Simulation summary

Compound, Symmetry, Case, Theory, Remark, Result
splitting of MoO(OH)I2* into co-products MoOI2* and OH* on the (110) face of molybdenum, -, -, optB88-vdW//rev-vdW-DF2, the same calculation in rev-vdW-DF2 missed its lab check; further bonds break past the saddle, Ea from the adsorbed reactant 0.47 eV
reaction Sb(CF3)3(g) → Sb(CF3)2(g) + CF3(g), -, -, PBE0-D3(BJ)//ωB97X-D3(BJ), not checked against measurements, dissociation energy at 0 K 2.19 eV
Al3Ru2, I4/mmm, "off-center N on Al's site, the 2a Al site", RPBE, it's magnetic in only some functionals, "on-site magnetic moment of the N point defect, component along the net moment of the supercell 0.00 μB"
the gas-phase reaction NbBr3 → NbBr2 + Br, -, -, CCSD(T)//PBE0-D3(BJ), not checked against measurements, bond dissociation enthalpy (BDE) at 298 K 350.4 kJ mol⁻¹
reaction CH3CO(g) + e⁻ → CO(g) + CH3⁻(g), -, parent molecule: acetyl radical, CCSD(T)//ωB97X-D3(BJ), not checked against measurements, reaction threshold energy from thermochemistry at 0 K 0.31 eV
*BH3 → *BH2 + *H on Ir(111) predosed with fluorine to 7.8 atoms nm⁻², -, 1.03 nm² cell, harmonic transition-state theory on optB88-vdW//rev-vdW-DF2, the same calculation in rev-vdW-DF2 missed its lab check on clean surfaces' barriers; any barrier to entering the layer is left out; no saddle was found on the path, decadic logarithm of the reactive sticking coefficient at 300 °C in the absence of blocking by the layer 0.0
an extra Mg atom in amorphous Ta2O5, -, "charge +2, Fermi level at mid-gap, mean over cells' lowest sites", HSE06 on r2SCAN geometries, not checked against measurements; a learned potential made the glass, insertion energy relative to an isolated Mg atom -6.42 eV
F at the coincidence boundary between Mo (110) and hexagonal wurtzite AlN (000-1) terminated by N, -, "one solute atom per 0.84 nm², matched at 6:5 surface cells, rotated by 19.5°, AlN strained by 1.4% and -0.6%", r2SCAN, "not checked against measurements; an idealized interface, with no sites tried inside the AlN", "solute binding energy at the most stable site relative to a substitutional site in bulk Mo, negative if bound -3.36 eV"
"initially bare MgO(100), after adsorbing 5.7 HBr per nm²", -, 1.41 nm² cell, rev-vdW-DF2//r2SCAN+rVV10, "a rebuilt layer, which a real surface needn't reach", "vacuum potential energy step change from the unmodified surface, relative to the deep-slab potential 2.56 eV"
"Cu (111), bare", -, "HfCl4 adsorbed on a full inhibitor layer of acetic acid (bound by AcOH → C2H3O2* + ½ H2; 6.7 per nm²), less one molecule per cell,, 1.48 nm² cell", optB88-vdW//r2SCAN+rVV10, "not checked against measurements; the inhibitors move aside, over an unknown barrier", molecular adsorption energy (negative if bound) -2.08 eV
the reaction CH3CCH* + O* → CH2CCH* + OH* on W(110), -, -, rev-vdW-DF2, this method missed its lab check, activation energy Ea (reference: reactants adsorbed separately) 1.71 eV
coherent epitaxial Co film on V(110), -, -, r2SCAN+rVV10, "this method missed its lab check on wetting; the program warned about an electronic state; the slab's magnetism may be an artefact; the reference is hcp Co, though this method puts fcc lower", "ΔEf (ML 1) per atom vs. unstrained bulk metal, negative for wetting -0.24 eV; areal energy cost of depositing the first monolayer from the bulk metal (negative if favorable) -0.60 J/m²"